Calculated properties

DFT-r2SCAN gives the (021) twin boundary in monoclinic ZrO2 (remark: not checked against measurements; a lower structure may exist; may depend on the cell's size) a grain boundary energy of 1.441 J/m² and an excess volume per area of 0.13 Å.
B2GP-PLYP-D3(BJ)//ωB97X-D3(BJ) predicts that the gas-phase ion-pair formation e⁻ + AlH3(NMe3) → AlH3⁻ + NMe3⁺ + e⁻ (remark: not checked against measurements) has a thermochemical threshold energy at 0 K of 8.81 eV.
DFT-r2SCAN predicts that the Σ21 (4-21)[11-2] symmetric tilt grain boundary in L12 Al3Sc (remark: not checked against measurements) has a grain boundary energy of 1.068 J/m² and an excess volume per area of 0.47 Å.
DFT-HSE06 gives an O atom (bonded to 1 Si at 1.61 Å and 2 Hf at 2.25 to 2.31 Å; 4.6 Å from the defect's centre; 0.2 Å into the monoclinic HfO2 from the interface) at an O vacancy with 2 La in place of 2 Hf beside it (charge -1; spin moment 1 μB; 0.9 Å into the monoclinic HfO2 from the interface) in a stack of interface model of monoclinic HfO2(001) on a-SiO2 (remark: one small model of the interface; includes a wider rearrangement of the stack) an intrinsic-atomic-orbital (IAO) charge of O (ground state) of -0.89 e.